KGaSe2 (space group C2/c)
functional: HSE
shortest interatomic distance: 2.424 Å

Ag3Al (space group C2/c)
functional: r²SCAN
shortest interatomic distance: 2.743 Å

CuSn2GaO4 (space group C2/m)
functional: HSE
shortest interatomic distance: 1.875 Å

In2Al2PSb3 (space group Cm)
functional: HSE
shortest interatomic distance: 2.392 Å

AgAs2 (space group P21/c)
functional: GGA-PBEsol
shortest interatomic distance: 2.443 Å

(110) MgScRhPd surface (space group F-43m), 4.5 Å film
functional: r²SCAN
remark: doubtful
shortest interatomic distance: 2.535 Å

CdZnS2 (space group Cm)
functional: HSE
shortest interatomic distance: 2.344 Å

Ti6CN2O3 (space group C2/m)
functional: r²SCAN
shortest interatomic distance: 2.059 Å

Zr2CoGa (space group P21/m)
functional: r²SCAN
shortest interatomic distance: 2.559 Å

AgBi2S3Cl (space group P21/m)
functional: GGA-PBEsol
shortest interatomic distance: 2.601 Å

FeCr2Se4 (space group C2/m)
functional: r²SCAN
shortest interatomic distance: 2.520 Å

Y2AuP2O (space group C2/m)
functional: r²SCAN
shortest interatomic distance: 2.205 Å